{"formula": "pair of bare Cu(111) and, as its reference, amorphous SiO₂ with 4.1 OH/nm²", "case": "initial uptake of trimethylaluminium after the inhibitor (dimethylamino)trimethylsilane (100 Pa; a layer with a one-molecule gap in each cell wherever it stays), precursor pressure at the surface 10 Pa", "xc": "transition-state theory on optB88-vdW//r2SCAN+rVV10 (no better than guessing on published processes)", "remark": "r2SCAN+rVV10 missed its lab check on sticking probabilities; first steps on ideal surfaces, not a film's selectivity; one patch of a glass that a learned potential made; the limits are for a further step that takes 1 s or no time; the slab has a lower form; this approach missed its lab check on selectivity; uptake on Cu(111) may be too high; uptake on SiO2 is rough", "lower limit of log_10[R_uptake(Cu(111))/R_uptake(SiO₂)] at 150 °C": -6.1, "lower limit of log_10[R_uptake(Cu(111))/R_uptake(SiO₂)] at 250 °C": -4.7, "upper limit of the log10 uptake-rate ratio Cu(111)/SiO₂ at 150 °C": 2.5, "upper limit of the log10 uptake-rate ratio Cu(111)/SiO₂ at 250 °C": 3.1}